Computed values

formula  symmetry  functional  remark  mixing energy relative to BaZnPb and BaAgPb in the P63/mmc structure [meV/atom]
orthorhombic Pb₄Ag₃ZnBa₄  Imm2  GGA-PBEsol  doubtful: the cells may differ in a second way, such as a distortion that only some of them made, so their differences needn't come from the stated change  -3.064